First-principles data

SiO2-covered GaN(1-100), Ga atom (bonded to 3 N at 1.86 to 1.88 Å; 0.0 Å from the defect's centre; 1.0 Å into the GaN from the interface) at a Ga dangling bond (backed by three N) (charge +1; 1.0 Å into the GaN from the interface) in a stack by PBEsol ΔSCF on HSE06 geometries (remark: atoms' shifts narrowly missed their lab check; one small model of the interface) => EB(Ga 2p, with defect) − EB(Ga 2p, same atom without defect) 1.85 eV, Ga 2p core-level shift in the initial-state approximation, with respect to the same atom in the absence of the defect 1.95 eV, ΔEB^final(Ga 2p), screening term only, vs. the same atom without the defect -0.10 eV
interstitial H in amorphous In-Sn-Zn oxide (In:Sn:Zn = 3:1:2), mean over sites by HSE06 (relaxed in HSE06) (remark: a learned potential made the glass; not checked against measurements; the RPA puts such levels lower in energy; some of its traps are shallow in r2SCAN, and may ionise in a larger cell) => (-1/+1) CTL below the CBM -0.88 eV, thermodynamic transition level ε(+1/-1) measured downwards from the CBM, after any downhill hop in each charge state -0.89 eV
SiH4 on CoSi2(111), Si-terminated, precovered with acac (3.4 nm⁻²), 1.49 nm² cell, acac: acetylacetonate by optB88-vdW//rev-vdW-DF2 (remark: the same calculation in rev-vdW-DF2 missed its lab check on clean surfaces; the surface itself rearranges; the layer rearranges into a lower form than its reference; the layer has a lower arrangement that the search missed; the clean surface's cell may differ in width) => change in adsorbate binding energy from the clean surface (positive = weakened, negative = strengthened) -0.02 eV
hexagonal TaN (space group P-62m), Au_i defect by optB86b-vdW on r2SCAN geometries (remark: not checked against measurements; may not be converged with the cell's size; it pushes an atom of N off its site) => E_sol(Au) vs. bulk Au 9.19 eV